First-principles data

| formula | symmetry | theory | static dielectric constant |
|---|---|---|---|
| KLi₃PbO₄ | P1̄ | r2SCAN | 9.7 |
| BaCuScTe₃ | Cmcm | r²SCAN and r²SCAN+rVV10 | 19.3 |